First-principles data

glassy InGaZnO₄, Ga atom (bonded to 4 O; 3.26 Å from the defect) at an O vacancy holding one H (charge +1; as H on metal; the missing O was bonded to 1 In and 3 Zn; nearest metals Zn at 1.8 Å, Zn at 2.0 Å, In at 2.2 Å, Zn at 2.6 Å and Ga at 3.3 Å); r2SCAN meta-GGA (remark: such values missed their lab check; a learned potential made the glass; the sign means little, as η is near 1); ⁷¹Ga QCC (C_Q): 10.5 MHz; quadrupolar asymmetry parameter η_Q: 0.91
amorphous multicomponent oxide with In, Ga and Zn cations in a mole ratio of 4:1:1, Ga atom (bonded to 5 O; 3.08 Å from the defect) at interstitial H (charge +1; as a hydroxyl; nearest metals Ga at 2.4 Å, In at 2.7 Å, In at 2.7 Å, Ga at 2.9 Å and Ga at 3.1 Å); LAK on r2SCAN geometries (remark: such values missed their lab check; a learned potential made the glass); ⁷¹Ga QCC (C_Q): 6.3 MHz
amorphous multicomponent oxide with In, Ga and Zn cations in a mole ratio of 2:2:1, Ga atom (bonded to 5 O; 2.67 Å from the defect) at interstitial H (charge -1; as a hydroxyl; nearest metals Ga at 2.7 Å, Zn at 2.7 Å, In at 2.9 Å, In at 2.9 Å and In at 3.1 Å); r2SCAN meta-GGA (remark: such values missed their lab check; a learned potential made the glass; metals trap two of the electrons, and in HSE06 such forms are almost never as stable as charge +1); ⁷¹Ga QCC (C_Q): 14.2 MHz; quadrupolar asymmetry parameter η_Q: 0.60
amorphous multicomponent oxide with In, Ga and Zn cations in a mole ratio of 1:1:4, Ga atom (bonded to 4 O; 3.75 Å from the defect) at an O vacancy (charge 0; the missing O was bonded to 1 In, 1 Ga and 1 Zn; nearest metals In at 1.9 Å, Zn at 2.0 Å, Ga at 2.0 Å, Zn at 3.2 Å and Zn at 3.3 Å); HSE06 on r2SCAN geometries (remark: such values missed their lab check; a learned potential made the glass; it may ionize in a larger cell); ⁷¹Ga QCC (C_Q): -15.3 MHz
amorphous Ga2O3, Ga atom (bonded to 4 O at 1.78 to 1.95 Å), defect-free, quenched sample 2; r2SCAN with semicore states (remark: such values missed their lab check; a learned potential made the glass); ⁷¹Ga QCC (C_Q): 26.4 MHz
amorphous In-Ga-O with In:Ga = 1:5, Ga atom (bonded to 4 O; 3.40 Å from the defect) at interstitial H (charge -1; as H on metal; nearest metals Ga at 1.5 Å, Ga at 2.8 Å, Ga at 3.1 Å, Ga at 3.3 Å and In at 3.4 Å); r2SCAN meta-GGA (remark: such values missed their lab check; a learned potential made the glass; usually not the lowest form at this charge); ⁷¹Ga QCC (C_Q): -19.8 MHz; quadrupolar asymmetry parameter η_Q: 0.71
amorphous multicomponent oxide with In, Ga and Zn cations in a mole ratio of 1:3:2, Ga atom (bonded to 5 O; 3.83 Å from the defect) at interstitial H (charge -1; as H on metal; nearest metals Zn at 1.7 Å, Zn at 1.7 Å, Zn at 2.4 Å, Zn at 3.1 Å and In at 3.1 Å); r2SCAN meta-GGA (remark: such values missed their lab check; a learned potential made the glass; usually not the lowest form at this charge); ⁷¹Ga QCC (C_Q): -23.3 MHz; quadrupolar asymmetry parameter η_Q: 0.24
amorphous In-Ga-Zn oxide (In:Ga:Zn = 1:3:6), Ga atom (bonded to 4 O; 2.94 Å from the defect) at interstitial H (charge -1; as H on metal; nearest metals Ga at 1.6 Å, In at 2.4 Å, Zn at 2.9 Å, Ga at 2.9 Å and Ga at 3.0 Å); LAK on r2SCAN geometries (remark: such values missed their lab check; a learned potential made the glass; usually not the lowest form at this charge); ⁷¹Ga QCC (C_Q): 15.7 MHz
amorphous Ga-Zn-O with Ga:Zn = 1:5, Ga atom (bonded to 4 O; to 5 O without the defect; 2.37 Å from the defect) at an O vacancy holding one H (charge +1; as H on metal; the missing O was bonded to 1 Ga and 3 Zn; nearest metals Zn at 1.5 Å, Zn at 2.1 Å, Zn at 2.1 Å, Ga at 2.4 Å and Zn at 3.4 Å); HSE06 on r2SCAN geometries (remark: such values missed their lab check; a learned potential made the glass); ⁷¹Ga QCC (C_Q): -10.4 MHz